DFT results

orthorhombic AlGa₃N₂As₂ in Pmm2 by DFT (LDA) (remark: doubtful: it includes the strain energy of another functional's geometry) -> E_form -0.4 eV/atom